DFT results

| compound | space group | case | functional | remark | substitution energy [eV] |
|---|---|---|---|---|---|
| WRh3 | P63/mmc | Cu substituting for W, 1 in 6 | r2SCAN+SOC | - | 1.19 |
| RhBiS₂ | R3̄m | substitutional Cl on the S site (Cl_S), on 1 of 14 sublattice sites | LDA | doubtful: it includes the strain energy of another functional's geometry | 0.07 |
| V₃GaC | Cmcm | substitutional Si on the C site (Si_C), on 1 of 6 sublattice sites | PBEsol | - | 3.45 |
| C15 TiCo₂ | - | substitutional Cu on the Ti site (Cu_Ti), on 1 of 8 sublattice sites | r2SCAN+SOC | - | 1.35 |
| Li₈N₂Te | I4₁md | substitutional As on the N site (As_N), on 1 of 8 sublattice sites | SevenNet-0 (machine-learned potential) | - | -0.10 |
| Mn₂RhGa | F4̄3m | substitutional Sn on the Ga site (Sn_Ga), on 1 of 8 sublattice sites | PBEsol | not the ground state | 0.38 |
| Mn₂Cr₃GaS₈ | R3̄m | substitutional Fe on the Mn site (Fe_Mn), on 1 of 4 sublattice sites | r2SCAN+rVV10 | - | 1.40 |
| LiGaSi2O6 | C2/c | Sb substituting for Si, 1 in 8 | HSE06 | - | 7.09 |